First-principles data

When polar orthorhombic (Pca21) Hf0.5Zr0.5O2 with Eu on 6.25% of the cation sites and compensating vacancies on 1.56% of the O sites (stress-free, one quasi-random Hf15Zr15Eu2O63 cell, uniform polarization reversal with oxygen crossing the cation planes, through Pbcm) is calculated with r2SCAN+rVV10 (remark: not checked against measurements), the switching barrier is 140.9 meV per formula unit, the energy of the reversed state relative to the start, with the dopants left in place is 4.2 meV per formula unit and the spontaneous polarization (half the charge switched along c) is 65.9 μC/cm².
When Sr/Ge co-substituted wurtzite AlN with cation-site fractions of 12.5% Sr and 12.5% Ge (stress-free, one quasi-random Al36Sr6Ge6N48 cell, uniform polarization reversal through the layered hexagonal structure) is calculated with r2SCAN+rVV10 (remark: not checked against measurements), the switching barrier is 341.6 meV per formula unit, the energy of the reversed state relative to the start, with the dopants left in place is -12.4 meV per formula unit and the spontaneous polarization (half the charge switched along c) is 127.1 μC/cm².
When Zn/Zr co-substituted wurtzite AlN with cation-site fractions of 8.33% Zn and 8.33% Zr ((0001) film at -3% biaxial strain, one quasi-random Al40Zn4Zr4N48 cell, lowest unconstrained path found for polarization reversal in 48 formula units) is calculated with DFT (PBEsol) (remark: not checked against measurements), the switching barrier is 95.9 meV per formula unit.
We ran r2SCAN+rVV10 on Ce-alloyed polar Pca2₁ HfO2 with Ce on 12.5% of cation sites ((001) film at 0% biaxial strain, one quasi-random Hf28Ce4O64 cell, lowest unconstrained path found for polarization reversal in 32 formula units) (remark: not checked against measurements) and found that its switching barrier is 43.1 meV per formula unit.